* tetragonal Sc2AsSe in P4/mmm, neutral As-on-Se antisite defect, 32-atom simulation cell: WC density of states N(E) averaged over approximately EF ± 0.4 eV 0.373 states/eV per atom
* α-ThSi2-type calcium disilicide, Sr on the Ca site, 1 in every 18 substituted: DFT-PBEsol density of states N(E) averaged over approximately EF ± 0.4 eV 0.284 states/eV per atom
* CrAu12Ag3 in P4/mmm, neutral Ag vacancy (site 2 of 2), 32-atom cell: optB86b-vdW density of states N(E) averaged over approximately EF ± 0.4 eV 0.579 states/eV per atom, spin polarization near the Fermi level 5.01 %, total magnetic moment per cell 4.133 Bohr magnetons, largest atomic spin magnetic moment 3.696 Bohr magnetons
* monoclinic Sc4PAsSb2 in P2/m, Sn on the As site, 1 in every 4 substituted: DFT-r2SCAN density of states N(E) averaged over approximately EF ± 0.4 eV 0.222 states/eV per atom
* trigonal NiAu2Sb6 in P-31m, neutral Au-site vacancy, 27-atom simulation cell: r²SCAN+SOC density of states N(E) averaged over approximately EF ± 0.4 eV 0.428 states/eV per atom
* tetragonal Nb4VRu in P4/mmm, Pd on the Ru site, 1 in every 4 substituted: AM05 density of states N(E) averaged over approximately EF ± 0.4 eV 1.003 states/eV per atom
* monoclinic ZrTa3Ir4Si4 in Pm, Mo on the Ta site (next to 6 Ir, 5 Si and 4 Ta), 1 in every 6 substituted: rev-vdW-DF2 density of states N(E) averaged over approximately EF ± 0.4 eV 0.401 states/eV per atom
* monoclinic Hf3Ta4NbC8 in Cm, O on the C site (site 2 of 8), 1 in every 24 substituted: DFT (LDA) density of states N(E) averaged over approximately EF ± 0.4 eV 0.275 states/eV per atom
* FeNiAs in P-62m, Cu substituting for Ni, 1 in 9: DFT-PBEsol (remark: not the ground state) density of states N(E) averaged over approximately EF ± 0.4 eV 0.787 states/eV per atom, spin polarization near the Fermi level -47.48 %, total magnetic moment per cell 11.6 Bohr magnetons, largest atomic spin magnetic moment 1.526 Bohr magnetons
* gamma′-TaCo3, As on the Co site, 1 in every 24 substituted: SOGGA11 density of states N(E) averaged over approximately EF ± 0.4 eV 1.029 states/eV per atom
* padmaite (PdBiSe): DFT-r2SCAN density of states N(E) averaged over approximately EF ± 0.4 eV 0.397 states/eV per atom
* hexagonal Rh3Co in P63/mmc, neutral Co-site vacancy, 24-atom simulation cell: DFT-r2SCAN density of states N(E) averaged over approximately EF ± 0.4 eV 1.060 states/eV per atom, spin polarization near the Fermi level -15.21 %, total magnetic moment per cell 21.01 Bohr magnetons, largest atomic spin magnetic moment 2.269 Bohr magnetons
* tetragonal KCuFCl2 in I4/mcm: HSEsol density of states N(E) averaged over approximately EF ± 0.4 eV 0.149 states/eV per atom
* ScTi2Pt9 in P4/mmm, neutral B interstitial, 24-atom cell: DFT-PBEsol density of states N(E) averaged over approximately EF ± 0.4 eV 0.736 states/eV per atom
* tetragonal ordered Mg0.5Zn0.5Ga3 in P4/mmm: HSEsol density of states N(E) averaged over approximately EF ± 0.4 eV 0.331 states/eV per atom
* trigonal Pt2Ge in P31m, Sb on the Pt site (10-fold site), 1 in every 18 substituted: DFT-PBEsol density of states N(E) averaged over approximately EF ± 0.4 eV 0.333 states/eV per atom
* cubic Zr3Ir in Pm-3n: DFT-HSE06 density of states N(E) averaged over approximately EF ± 0.4 eV 0.893 states/eV per atom
* monoclinic Ti10ZnSb5 in C2, neutral Ti-on-Sb antisite defect (next to 10 Ti), 32-atom simulation cell: r²SCAN+SOC (remark: doubtful: the average over energy may be far from the value at the Fermi level itself, and can even change the other way) density of states N(E) averaged over approximately EF ± 0.4 eV 0.870 states/eV per atom
* FeMnAl2 in P4/mmm: DFT-PBEsol density of states N(E) averaged over approximately EF ± 0.4 eV 0.896 states/eV per atom, spin polarization near the Fermi level -44.40 %, largest atomic spin magnetic moment 2.176 Bohr magnetons
* tetragonal PtRh2S4 in I41/amd, Se on the S site, 1 in every 16 substituted: r²SCAN+SOC density of states N(E) averaged over approximately EF ± 0.4 eV 0.508 states/eV per atom
* gamma-Ni31Si12, neutral Ni-site vacancy (site 2 of 8), 43-atom simulation cell: DFT (LDA) density of states N(E) averaged over approximately EF ± 0.4 eV 0.681 states/eV per atom
* rhombohedral Hf4Cr3C2N5 in R3m, S on the N site (site 1 of 5), 20% S doping: TASK density of states N(E) averaged over approximately EF ± 0.4 eV 0.400 states/eV per atom, spin polarization near the Fermi level 63.80 %, total magnetic moment per cell 9.341 Bohr magnetons, largest atomic spin magnetic moment 3.434 Bohr magnetons
* TaVB3 in Cmcm: DFT-r2SCAN density of states N(E) averaged over approximately EF ± 0.4 eV 0.307 states/eV per atom
* trigonal Hf4TaSe10 in P-3m1, Bi on the Hf site (site 1 of 2), 25% Bi doping: optB88-vdW density of states N(E) averaged over approximately EF ± 0.4 eV 0.327 states/eV per atom